tetragonal Ga2MoNbZn4(1 1 2) surface (P4/mmm) by r2SCAN -> E_vac − EF 4.66 eV
trigonal GeHgTe(11-20) surface (P3m1) by r²SCAN+rVV10 -> E_vac − EF 4.55 eV
orthorhombic AlNb4PtTa2(1 1 2) surface (Pmmm) by r2SCAN -> E_vac − EF 4.05 eV
tetragonal Mo3Ta(1 1 3) surface (P4/mmm) by r2SCAN -> E_vac − EF 3.92 eV
tetragonal InLaTe(1 0 3) surface (P4/nmm) by r²SCAN+rVV10 -> E_vac − EF 3.73 eV
tetragonal Al2IrW2(1 0 5) surface (I4/mmm) by r2SCAN -> E_vac − EF 5.07 eV
Ho4SnTe3 (I4/mmm), (100) surface by r²SCAN+rVV10 -> E_vac − EF 3.24 eV
hexagonal B8CaHf3(0001) surface (P6/mmm) by LDA -> E_vac − EF 2.97 eV
Zr2Co6B (Fm-3m), (110) surface by r2SCAN -> E_vac − EF 4.42 eV
tetragonal AuCuHf2Zr2(1 1 0) surface (P4/mmm) by r2SCAN -> E_vac − EF 3.84 eV
Ti2W3Re2Os (R-3m), (01-12) surface by r2SCAN -> E_vac − EF 4.05 eV
tetragonal BeGa2Hf(2 1 2) surface (P4/mmm) by PBEsol -> E_vac − EF 4.31 eV